Crystal  System  Method  Remark  Result
the reaction dmbd* → CH3C(CH)C(CH2)CH3* + H* on Ru(10-15)  dmbd: 2,3-dimethylbutadiene  optB88-vdW//rev-vdW-DF2  the same calculation in rev-vdW-DF2 missed its lab check  ETS − EIS, with the adsorbed reactant as initial state 0.90 eV; transition-state energy relative to the gas-phase reactant -2.19 eV
F adatom on clean amorphous HfO2  adsorbate density 0.84 nm^-2  HSE06-D3//r2SCAN+rVV10  not checked against measurements; one small patch, and a learned potential made the glass  electronic adsorption energy ΔE_ads, exothermic negative -3.15 eV; binding energy relative to ½ F2 (negative = more stable than ½ F2) -2.38 eV
gaseous SnCl3(NHMe)  name: trichloro(methylamido)tin  ωB97M-V//ωB97X-D3(BJ)  not checked against measurements  first vertical ionization energy 9.71 eV; vertical EA 0.52 eV; EA (adiabatic) 2.02 eV; anion vertical detachment energy 3.49 eV
adlayer of atomic Si on Ni/Si-terminated NiSi(010) (axes b < a < c)  in-plane cell area 1.16 nm²  r2SCAN+rVV10//rev-vdW-DF2  not checked against measurements; lies above a mixture of thinner and denser layers in rev-vdW-DF2  mean energy of formation per adsorbate from SiH4(g) and H2(g) at 10.4 per nm² -0.31 eV